Cr4NiGa3 (space group P-4m2) by r2SCAN => ρ 7.10 g/cm³, decomposition energy ΔEd (compound minus competing phases) 103 meV/atom, crystal binding energy relative to isolated atoms 3.47 eV atom⁻¹, D(EF) 0.56 per eV per atom